DFT results

| Compound | Case | Functional | Remark | Result |
|---|---|---|---|---|
| the reaction RhCl(PF3)2* → Rh(PF3)2* + Cl* on Rh(100) | - | harmonic transition-state theory on r2SCAN+rVV10//rev-vdW-DF2 | the same calculation in rev-vdW-DF2 missed its lab check on barriers; a ligand is bound by another atom than usual; it probably has a faster way to split | log10(k_rev/s⁻¹) at 300 °C, per site at unit coverages 5.6 |
| Mo(111) surface reaction step Al(CH3)3(s) + MoO2I2(s) → Al(CH3)3I(s) + MoO2I(s), with (s) denoting an adsorbed surface species | - | harmonic transition-state theory on RPBE//rev-vdW-DF2 | a pose with a barely broken bond is lower; the barrier may be far too high, as the path may not begin at the reactant's lowest pose; only an estimate, as no saddle converged; further bonds break past the saddle | log10(k_rev/s⁻¹) at 300 °C, per site at unit coverages -1.0 |
| the reaction HCl* → Cl* + H* on Al-terminated NiAl(100) | - | harmonic transition-state theory on rev-vdW-DF2 | this method missed its lab check on barriers; probably too high; no saddle, as the path falls straight to the products; a reactant or product has no intact minimum | log10(k_rev/s⁻¹) at 300 °C, per site at unit coverages -3.7 |
| Si3H8* → SiH3SiHSiH3* + H* step on Si-terminated t-MoSi2(112) at a (CH3)3CN precoverage of 2.4 nm⁻² | 1.65 nm² of surface per periodic cell | harmonic transition-state theory on rev-vdW-DF2 | this method missed its lab check on clean surfaces' barriers; the layer rearranges into a higher form than its reference, and a lower one may exist; the barrier may be too low, as DFT didn't follow the whole path | log10(k_rev/s⁻¹) at 300 °C, per site at unit coverages -1.1 |
| reaction Ti(N(CH3)2)4* → Ti(CH3NCH2)(N(CH3)2)3* + H* on Si/Ti-terminated C54-TiSi2(131) (axes a < b < c) | - | harmonic transition-state theory on RPBE//rev-vdW-DF2 | - | log10(k_rev/s⁻¹) at 300 °C, per site at unit coverages 1.8; log10 of the reactive uptake coefficient per gas-surface collision at T = 300 °C -21.4 |
| *Al(C2H5)3I + *Cu → *Al(C2H5)2I + *Cu(C2H5) on CuAl2(101) (θ phase, Al/Cu-terminated) | - | harmonic transition-state theory on rev-vdW-DF2 | this method missed its lab check on barriers; a bond is so stretched that an adsorbate may be little more than its pieces; a lower path, on which other bonds change too, may exist; only an estimate, as no saddle converged | log10(k_rev/s⁻¹) at 300 °C, per site at unit coverages 2.1 |
| CoCl2* → CoCl* + Cl* on Co/Si-terminated CoSi(100) with 8.5 Cl/nm² preadsorbed | 1.17 nm² of surface per periodic cell | harmonic transition-state theory on optB88-vdW//rev-vdW-DF2 | the same calculation in rev-vdW-DF2 missed its lab check on clean surfaces' barriers; the surface itself rearranges; the layer rearranges into a higher form than its reference, and a lower one may exist; an adsorbed state may be short-lived; the barrier may be too high, as the path starts above the reactants' lowest state; the products may have a lower form, or attract; only an estimate, as no saddle converged | log10(k_rev/s⁻¹) at 300 °C, per site at unit coverages 6.9 |
| reaction IrCp(CO)2* → IrCp(CO)* + CO* on Ir(211) | - | harmonic transition-state theory on optB88-vdW//rev-vdW-DF2 | the same calculation in rev-vdW-DF2 missed its lab check on barriers; an adsorbate's ring lies on the surface, and has nearly left its metal; it probably has a faster way to split | log10(k_rev/s⁻¹) at 300 °C, per site at unit coverages 6.5 |
| the reaction WO2Cl2* + Si* → WO2Cl* + SiCl* on Si-terminated tetragonal WSi2(112) precovered with 12.9 O per nm² | 1.24 nm² cell | harmonic transition-state theory on RPBE//rev-vdW-DF2 | the surface itself rearranges; the layer rearranges into a higher form than its reference, and a lower one may exist; an adsorbed state may be short-lived; the barrier may be far too high, as the path may not begin at the reactant's lowest pose; may include a further rebuilding of the surface; only an estimate, as no saddle converged | log10(k_rev/s⁻¹) at 300 °C, per site at unit coverages -19.7 |
| reaction Ru(CH2CHCHCH2)(PhEt)* + O* → Ru(PhEt)* + CH2CHCHCH2O* on Ru(10-15) | PhEt: ethylbenzene | harmonic transition-state theory on RPBE//rev-vdW-DF2 | an adsorbate's ring lies on the surface, and has nearly left its metal; only an estimate, as no saddle converged | log10(k_rev/s⁻¹) at 300 °C, per site at unit coverages -2.7 |
| reaction Sc(Me-amd)Cp2* → ScCp2* + Me-amd* on Sc/Si-terminated ScSi(010) (axes c < a < b) | Me-amd: N,N'-dimethylacetamidinate | harmonic transition-state theory on rev-vdW-DF2 | this method missed its lab check on barriers | log10(k_rev/s⁻¹) at 300 °C, per site at unit coverages 2.6; log10 of the reactive uptake coefficient per gas-surface collision at T = 300 °C 0.0 |
| elementary step Si2H6* → 2 SiH3* on a NbSi2(10-12) slab with Si termination and 3.9 N(CH3)2/nm² precoverage | 1.53 nm² of surface per periodic cell | harmonic transition-state theory on rev-vdW-DF2 | this method missed its lab check on clean surfaces' barriers; the layer rearranges into a higher form than its reference, and a lower one may exist; an earlier saddle may be higher | log10(k_rev/s⁻¹) at 300 °C, per site at unit coverages 6.0; base-10 logarithm of the reaction probability per incident gas molecule at 300 °C, if not blocked by the layer -3.7 |
| elementary step Si2H6* → 2 SiH3* on a NiSi2(111) slab with Si termination and 1.7 PF3/nm² precoverage | 1.15 nm² of surface per periodic cell | harmonic transition-state theory on RPBE//rev-vdW-DF2 | an adsorbed state may be short-lived; only an estimate, as no saddle converged | log10(k_rev/s⁻¹) at 300 °C, per site at unit coverages -6.4 |
| reaction Al(C2H5)(Cp)* → Al(Cp)* + C2H5* on Al-terminated Ni2Al3(10-11) | - | harmonic transition-state theory on optB88-vdW//rev-vdW-DF2 | the same calculation in rev-vdW-DF2 missed its lab check on barriers; the barrier may be far too high, as the path may not begin at the reactant's lowest pose | log10(k_rev/s⁻¹) at 300 °C, per site at unit coverages 4.7 |
| Mo(NH2)(PF3)4* → Mo(NH)(PF3)4* + H* on the Mo/N-terminated β-Mo2N(001) surface | - | harmonic transition-state theory on optB88-vdW//rev-vdW-DF2 | the same calculation in rev-vdW-DF2 missed its lab check on barriers; a bond is so stretched that an adsorbate may be little more than its pieces | log10(k_rev/s⁻¹) at 300 °C, per site at unit coverages 2.4 |
| the reaction CO2* → CO* + O* on Al-terminated RuAl(100) precovered with 11.2 CO per nm² | 1.07 nm² cell | harmonic transition-state theory on optB88-vdW//rev-vdW-DF2 | the same calculation in rev-vdW-DF2 missed its lab check on clean surfaces' barriers; the layer rearranges into a higher form than its reference, and a lower one may exist | log10(k_rev/s⁻¹) at 300 °C, per site at unit coverages 7.9; base-10 logarithm of the reaction probability per incident gas molecule at 300 °C, if not blocked by the layer -10.4 |
| the reaction SiH3N(C(CH3)(NCH(CH3)2))(CH(CH3)2)* → iPr-amd* + SiH3* on Co/Si-terminated CoSi2(110) | iPr-amd: N,N'-diisopropylacetamidinate | harmonic transition-state theory on rev-vdW-DF2 | this method missed its lab check on barriers; the path may rise further; it probably has a faster way to split; only an estimate, as no saddle converged | log10(k_rev/s⁻¹) at 300 °C, per site at unit coverages -2.8; log10 of the reactive uptake coefficient per gas-surface collision at T = 300 °C -1.6 |
| the reaction Al(CH3)3F* + PtF5* → Al(CH3)2F* + Pt(CH3)F5* on Pt(111) | - | harmonic transition-state theory on rev-vdW-DF2 | this method missed its lab check on barriers; a bond is so stretched that an adsorbate may be little more than its pieces; only an estimate, as no saddle converged | log10(k_rev/s⁻¹) at 300 °C, per site at unit coverages -3.4 |
| the reaction cyclo[C(CH3)(NCH3)N(CH3)SiH2]* → cyclo[C(CH3)(NCH3)N(CH3)SiH]* + H* on Ni/Si-terminated NiSi(010) (axes b < a < c) | - | harmonic transition-state theory on r2SCAN+rVV10//rev-vdW-DF2 | the same calculation in rev-vdW-DF2 missed its lab check on barriers; no saddle, as the path falls straight to the products | log10(k_rev/s⁻¹) at 300 °C, per site at unit coverages 6.4 |
| reaction SiH2I2* → SiHI2* + H* on Si-terminated IrSi(011) (axes b < a < c) precovered with 4.4 PF3 per nm² | 1.57 nm² of surface per periodic cell | harmonic transition-state theory on RPBE//rev-vdW-DF2 | an adsorbed state may be short-lived; the barrier may be too low, as DFT didn't follow the whole path | log10(k_rev/s⁻¹) at 300 °C, per site at unit coverages 4.3 |
| the reaction SiH3Cl* → SiH3* + Cl* on Si-terminated Mo3Si(110) precovered with 3.7 N(CH3)2 per nm² | 1.35 nm² cell | harmonic transition-state theory on RPBE//rev-vdW-DF2 | the layer rearranges into a higher form than its reference, and a lower one may exist; the search may have missed a lower arrangement of the layer | log10(k_rev/s⁻¹) at 300 °C, per site at unit coverages 13.1; base-10 logarithm of the reaction probability per incident gas molecule at 300 °C, if not blocked by the layer -9.8 |
| reaction CH2CHCH2* → CH2CHCH* + H* on Ni-terminated δ-Ni2Si(100) (axes b < a < c) precovered with 11.5 Si per nm² | 1.05 nm² of surface per periodic cell | harmonic transition-state theory on optB88-vdW//rev-vdW-DF2 | the same calculation in rev-vdW-DF2 missed its lab check on clean surfaces' barriers; the surface itself rearranges; the layer rearranges into a higher form than its reference, and a lower one may exist; the barrier may be too high, as the path starts above the reactants' lowest state | log10(k_rev/s⁻¹) at 300 °C, per site at unit coverages 2.0 |
| the reaction TiCp2* → Ti(cyclo[CCHCHCHCH])(Cp)* + H* on Si/Ti-terminated Ti5Si3(0001) | - | harmonic transition-state theory on optB88-vdW//rev-vdW-DF2 | the same calculation in rev-vdW-DF2 missed its lab check on barriers; the program warned about an electronic state; an adsorbate's ring lies on the surface, and has nearly left its metal | log10(k_rev/s⁻¹) at 300 °C, per site at unit coverages -3.8 |
| reaction Zr(CH3O)(MeCp)2(CH3)* → Zr(cyclo[C(CH2)CHCHCHCH])(CH3O)(MeCp)(CH3)* + H* on Al-terminated D023-ZrAl3(110) | - | harmonic transition-state theory on RPBE//rev-vdW-DF2 | - | log10(k_rev/s⁻¹) at 300 °C, per site at unit coverages -0.2; log10 of the reactive uptake coefficient per gas-surface collision at T = 300 °C -24.0 |